Simulation summary

RPBE on rescaled rev-vdW-DF2 geometries predicts that substitutional P on one Si site 1.5 Å below the Si-terminated CoSi₂(111) surface (remark: the same calculation in rev-vdW-DF2 missed its lab check on pure metals; the thin clean slab is slightly more stable with its upper planes slid) has a ΔE_sub (P from PH₃(g) − 3/2 H₂(g), Si to Si(s)) of 0.23 eV and an energy of the impurity at this site relative to the same kind of site 6.1 Å deep (negative means more stable here) of -0.03 eV.
r²SCAN predicts that an O atom (bonded to 4 Zn; 3.92 Å from the defect) at interstitial H (charge +1; as a hydroxyl; nearest metals Zn at 2.3 Å, Zn at 2.3 Å, Zn at 2.5 Å, Zn at 2.5 Å and In at 2.6 Å) in amorphous In-Zn oxide (In:Zn = 1:3) (remark: not checked against measurements; a learned potential made the glass; without the cell's charged background, about 0.2 eV higher per unit of positive charge; with the core hole its sign may differ) has an initial-state O 1s core-level binding energy shift relative to the O average in the defect-free film of 0.10 eV and an O 1s binding energy shift without final-state effects, relative to the same atom in the absence of the defect of 0.11 eV.
r²SCAN predicts that Mg on Ga's site at the threading screw (c-type) dislocation in GaN (P63mc) (Burgers vector [0001], line along [0001], lowest core structure found, one defect per 10.4 Å of line) (remark: this method missed its lab check in Si) has a defect–dislocation interaction energy, attraction counted as positive, Fermi energy 1.02 eV above the valence band edge of 0.96 eV and a defect–dislocation interaction energy, attraction counted as positive, Fermi energy 2.25 eV above the valence band edge of 0.70 eV.
rev-vdW-DF2 gives the reaction Al(EtCp)(CH3)* → Al(CH3)* + (EtCp)* on Al/Ir-terminated IrAl(110) (remark: this method puts whole depositions too far uphill) a surface reaction energy ΔE, each adsorbate in its own cell of 0.03 eV.